Calculated properties

compound & symmetry & theory & remark & formation energy from the elements [eV atom⁻¹] \\
\hline
Al$_{3}$Pd$_{2}$PtZr$_{3}$ & P$\bar{6}$2m & r2SCAN-L & doubtful: it includes the strain energy of another functional's geometry & -0.82 \\
K4Ba4As3P & P-43m & r2SCAN meta-GGA & - & -0.95 \\
BaS$_{3}$Sn$_{2}$ & P$\bar{3}$m1 & PET-MAD-S 1.6 (machine-learned potential) & - & -1.06 \\
S$_{4}$Se$_{4}$Sn$_{3}$Zr & P3m1 & HSE06+D3(BJ) & - & -0.77 \\
MoP$_{4}$TaW$_{2}$ & P3m1 & DFT-LDA & - & -0.70 \\
ZrTa2MoB4 & Pmm2 & DFT-LDA & doubtful: it includes the strain energy of another functional's geometry & -0.76 \\
Fr2KYI6 & Fm-3m & DFT (PBEsol) & - & -1.64 \\
CaMgLaAg & P4mm & WC & doubtful: it includes the strain energy of another functional's geometry & -0.18 \\
Ge$_{3}$PtSr & I4mm & RPA@r2SCAN & - & -0.59 \\
CdPb$_{2}$Se$_{4}$Sn & P2/m & PET-OMAD-S (machine-learned potential) & - & -0.49 \\
YMg2SbO6 & R3 & DFT (PBEsol) & - & -2.56 \\
ZnC$_{4}$H$_{4}$Se$_{4}$ & C2 & PET-MAD-S 1.6 (machine-learned potential) & - & 0.06 \\
B4NP2Sb & P3m1 & r2SCAN meta-GGA & - & 0.14 \\
Ag$_{2}$Al$_{2}$Cu$_{2}$HfZr & P$\bar{4}$m2 & DFT (PBEsol) & - & -0.23 \\
AgGaSe$_{3}$Zn & Cm & HSE06 hybrid DFT & - & -0.66 \\
CuRh$_{4}$ & I4/m & DFT-LDA & - & 0.06 \\
Cd$_{4}$S$_{2}$SeTe & I$\bar{4}$ & DFT-LDA & - & -0.55 \\
MoNi$_{5}$ & Cmmm & BLYP & doubtful: it includes the strain energy of another functional's geometry & 0.01 \\
Rb2Cd2H4ClF & I4/mmm & SG4 & - & -0.58 \\
As$_{4}$GeMg$_{2}$Sn & I$\bar{4}$ & DFT-LDA & doubtful: it includes the strain energy of another functional's geometry & -0.26 \\
Pb$_{6}$SSe$_{4}$Te & P3m1 & DFT-LDA & doubtful: it includes the strain energy of another functional's geometry & -0.50 \\
Sn3HgSeTe3 & Amm2 & PET-MAD-S 1.6 (machine-learned potential) & - & -0.25 \\
Ga$_{2}$O$_{5}$Si & Cmcm & HSE06 hybrid DFT & - & -2.19 \\
Si5GeP8 & R-3m & HSE06 hybrid DFT & - & 0.07 \\